Calculated properties

Q: What does r2SCAN give for K5ClI4 (Immm) (remark: without LO-TO splitting)?
A: The ω_max(Γ) is 145 cm⁻¹.

Q: What does PBEsol give for A15 Cr3Ge (-3% biaxial strain in the (111) plane) (remark: without LO-TO splitting)?
A: The ω_max(Γ) is 357 cm⁻¹.

Q: What does r2SCAN give for GaAl2N3 (P4/nmm) (+2.4% biaxial strain in the (110) plane) (remark: without LO-TO splitting)?
A: The ω_max(Γ) is 787 cm⁻¹.

Task: estimate the GFN1-xTB (tight binding) result for TiNbSe4 (P2/m) (-1% biaxial strain in the (001) plane) (remark: doubtful: it relaxed to a cell whose proportions differ from the given one's by over 8%; without LO-TO splitting).
Answer: ω_max(Γ) 297 cm⁻¹

Task: estimate the r2SCAN result for Rb2BaThS4 (P2/m) (on the lattice of Rb2BaThSe4) (remark: without LO-TO splitting).
Answer: ω_max(Γ) 264 cm⁻¹

Q: What does r2SCAN give for Fr2Mn2BrCl5 (Amm2) (+2.4% uniaxial strain along [100], other dimensions held) (remark: not the ground state; without LO-TO splitting)?
A: The ω_max(Γ) is 263 cm⁻¹.

Task: estimate the LDA result for PCl3 (P6_3) (at 1 GPa) (remark: without LO-TO splitting).
Answer: ω_max(Γ) 491 cm⁻¹

Q: What does r2SCAN give for orthorhombic LaScO3 (+2.4% uniaxial strain along [010], other dimensions held) (remark: without LO-TO splitting)?
A: The ω_max(Γ) is 650 cm⁻¹.